DFT results

| formula | space group | system | theory | remark | result |
|---|---|---|---|---|---|
| pseudomorphic Rh film on Ti(0001) | - | 2 atomic layers | r²SCAN+rVV10 | the slab's magnetism may be an artefact | work function 4.98 eV; shortest distance from the first layer to substrate Ti 2.56 Å; magnitude of the top layer's Hirshfeld spin moment per atom 1.35 μB; top layer's d-band centre relative to the Fermi level -1.47 eV |
| pseudomorphically strained Ti thin film on an adsorbate-free TiN(100) substrate | - | 3 atomic layers | r²SCAN+rVV10 | - | work function 4.04 eV; shortest distance from the first layer to substrate N 2.05 Å; magnitude of the top layer's Hirshfeld spin moment per atom 0.99 μB; top layer's d-band centre relative to the Fermi level 1.17 eV |
| adsorbed layer of C atoms on Al/Rh-terminated RhAl(110) | - | 1.01 nm² surface supercell | rev-vdW-DF2 | the surface itself rearranges; at best metastable in rev-vdW-DF2 | work function (7.9 per nm²) 5.12 eV; mean Bader charge per adsorbate (7.9 per nm²) -1.36 e; work function (10.9 per nm²) 4.58 eV; mean Bader charge per adsorbate (10.9 per nm²) -1.46 e; work function (11.9 per nm²) 4.40 eV; mean Bader charge per adsorbate (11.9 per nm²) -1.41 e |
| SiF* on Si-terminated PtSi(011) (axis setting b < a < c) | - | 1.58 nm² surface supercell | rev-vdW-DF2 | - | work function (0.6 per nm²) 5.11 eV; mean Bader charge per adsorbate (0.6 per nm²) 0.49 e; work function (2.5 per nm²) 5.44 eV; mean Bader charge per adsorbate (2.5 per nm²) 0.31 e; work function (7.6 per nm²) 6.06 eV; mean Bader charge per adsorbate (7.6 per nm²) 0.27 e |
| initially clean TiN(100) after adsorption of 1.4 O atoms per nm² | - | surface unit cell of 0.71 nm² | rev-vdW-DF2//r²SCAN+rVV10 | a rebuilt layer, which a real surface needn't reach | work function 4.51 eV; change in work function from the unmodified surface 1.33 eV |
| initially bare Pt(111), after adsorbing 5.0 Cl per nm² | - | 0.80 nm² cell | rev-vdW-DF2//r²SCAN+rVV10 | r2SCAN+rVV10 missed its lab check on level shifts; r2SCAN+rVV10's magnetism here may be an artefact | work function 5.64 eV; change in work function from the unmodified surface -0.28 eV |
| an adlayer of EtCp on Al-terminated RuAl(100) | - | 1.07 nm² cell | rev-vdW-DF2 | - | work function (0.9 per nm²) 3.40 eV; mean Bader charge per adsorbate (0.9 per nm²) -0.84 e; work function (1.9 per nm²) 3.40 eV; mean Bader charge per adsorbate (1.9 per nm²) -0.82 e; work function (2.8 per nm²) 3.54 eV; mean Bader charge per adsorbate (2.8 per nm²) -0.79 e |
| NiAl | Pm-3m | free-standing 0.72 nm thick (100) film, 5 atomic layers, both faces Al-terminated, with 6.1 F atoms/nm² adsorbed in an ordered layer on the top face | r2SCAN | this method missed its lab check on elements' work functions | work function (mean of the top and bottom faces) 4.86 eV |
| Co (cobalt) | No. 194 | free-standing 0.86 nm diameter [10-10] nanowire, 24 atoms per unit cell | PBEsol | this method missed its lab check on elements' work functions | work function 4.39 eV |
| pseudomorphic Mo film on V(110) | - | 3 atomic layers | r²SCAN+rVV10 | the slab's magnetism may be an artefact | work function 5.00 eV; shortest distance from the first layer to substrate V 2.65 Å; Bader charge per atom of the first layer -0.23 e; magnitude of the top layer's Hirshfeld spin moment per atom 0.00 μB; top layer's d-band centre relative to the Fermi level -0.25 eV |
| NiSi2 (nickel disilicide) | No. 225 | free-standing 1.26 nm thick (100) film, 9 atomic layers, symmetric Si termination | r2SCAN | this method missed its lab check on elements' work functions | work function 4.83 eV |
| Rh (rhodium metal) | No. 225 | free-standing 0.81 nm diameter [110] nanowire, 10 atoms per unit cell | PBEsol on rescaled r²SCAN geometries | this method missed its lab check on elements' work functions | work function 4.85 eV |